We ran r2SCAN on LaNiSi2Tc (I-4m2) and found that its states at the Fermi level is 0.69 per eV per atom.
We ran r2SCAN on Ce2IrNi (P2_1/m) and found that its states at the Fermi level is 1.60 per eV per atom.
When RuTa (Pmma) is calculated with r2SCAN, the states at the Fermi level is 0.45 per eV per atom.
We ran r2SCAN on Na3NpSe6V2 (C2/m) and found that its states at the Fermi level is 0.67 per eV per atom.
When W3MoTe2Se2S4 (P3m1) is calculated with r²SCAN+rVV10, the states at the Fermi level is 0.061 per eV per atom.
We ran r2SCAN on Ca5Cu2 (C2/c) and found that its states at the Fermi level is 0.82 per eV per atom.
When Al5HfRu (P4/mmm) is calculated with r2SCAN, the states at the Fermi level is 0.35 per eV per atom.
We ran r2SCAN on Ge4InPtY4 (C2/m) and found that its states at the Fermi level is 0.39 per eV per atom.
When In4LaPd (Cmcm) is calculated with r2SCAN, the states at the Fermi level is 0.32 per eV per atom.
When MoNbSe4 (P-6m2) is calculated with r²SCAN+rVV10, the states at the Fermi level is 0.11 per eV per atom.
We ran r2SCAN on ZrPdAg (P63/mmc) and found that its states at the Fermi level is 0.63 per eV per atom.
We ran r²SCAN+rVV10 on GeLa6P2Te3 (C2/m) and found that its states at the Fermi level is 0.40 per eV per atom.
When GeIr2LaP (P4/nmm) is calculated with r2SCAN, the states at the Fermi level is 0.42 per eV per atom.
When Mg15Sb (P-6m2) is calculated with r2SCAN, the states at the Fermi level is 0.35 per eV per atom.
We ran r2SCAN on CuAu (Pm-3m) and found that its states at the Fermi level is 0.28 per eV per atom.
We ran r2SCAN on La2N3Ru (Immm) and found that its states at the Fermi level is 0.029 per eV per atom.